[vdW-DF2] acetylacetone (enol) adsorbed on Ir(111), with a quarter layer of O in fcc hollows (2×2), coverage 0.98 per nm², intact (remark: a bond of the surface opens): minimum C-O distance between adsorbate C and surface O = 1.36 Å